Calculated properties

We ran DFT (PBEsol) on Cs₂NaAuCl₆ (#139) (+1.2% (110) biaxial strain) and found that its electron effective mass is 1.85 m_e.

When Rh2As (Fm-3m) is calculated with r2SCAN meta-GGA, the elastic constant C44 is 54.32 GPa, the Poisson's ratio (Hill average) is 0.336, the longitudinal speed of sound in a polycrystal is 5.575 km/s, the transverse speed of sound in a polycrystal is 2.768 km/s and the elastic Debye temperature is 371.8 K.

When HfZrGeSiO₈ (#82) (uniaxially strained by +0.75% along [100]) is calculated with HSE06@PBE, the calculated band gap is 6.1 eV.

When YInN2 (R-3m) is calculated with DFT (PBE), the density is 6.948 g/cm³, the mean distance to the nearest neighbour is 2.402 Å, the lattice constant a is 3.443 Å, the lattice constant c is 16.18 Å and the mean distance from the Y site to its 6 nearest neighbours is 2.402 Å.